First-principles data

We ran MACE-MPA-0 (machine-learned potential) on ScInSeTe<sub>2</sub> (#160) (remark: doubtful: it includes the strain energy of another functional's geometry) and found that its energy relative to the R-3m order with 0% unlike pairs is 11.07 meV/atom.